Calculated properties

A Bi atom occupying a Ga lattice site (Bi_{Ga}) in gallium nitride (GaN) (uncharged) was studied in r2SCAN, where its distance of the bismuth atom from its nominal lattice position equals 0.02 Å. A Bi atom occupying a Ga lattice site (Bi_{Ga}) in gallium arsenide (GaAs) (uncharged) was studied in r2SCAN, where its distance of the bismuth atom from its nominal lattice position equals 0.00 Å.